Simulation summary

At the HSE03 level, the (112̄0) facet of In₃GaAlP₅ (R3m, #160) (6.1-Å-thick slab) shows a computed smallest direct gap of 1.222 eV.

According to PBE0@PBE, a 2D form of HfZrS₂Se₂ (P2/m, #10) (1-layer slab) has a computed smallest direct gap of 2.196 eV.